First-principles data

compound, space group, functional, shear modulus of elasticity [GPa], Young's modulus [GPa], observed
AgMgGe₂₂O₄₆, #2, r2SCAN, 119, 301, -
RbLuZr₂O₆, #148, r2SCAN, 30, 77, -
CdTiO₃ (cadmium titanate), #62, r2SCAN, 98, 255, "shear modulus 98 GPa (perovskite, isotropic aggregate value)"
Al₂Ge₃O₉, #2, r2SCAN, 140, 351, -
GdGa18B5N24, P1, r2SCAN, 115, 290, -
Ba₂NiRhP₂, #36, r2SCAN, 32, 84, -
Ta4Ag3Al4C2, P-3m1, r2SCAN, 80, 204, -
Cu3S2, Ia-3, r2SCAN, 26, 71, -
Ru₃Ir, #166, r2SCAN, 209, 524, -
TiTa₁₅Pt₁₆Ga₁₆, #217, r2SCAN, 67, 179, -
ilmenite-type LiTaO3, R-3, r2SCAN+rVV10, 44, 114, "LiTaO3 (R3c): Young's modulus 200 GPa (approximate value); LiTaO3 (trigonal, R3c): shear modulus 92.02 GPa (298 K, Hill average of single-crystal elastic constants)"
Cu₂HgIn₂S₅, #8, r2SCAN, 24, 64, -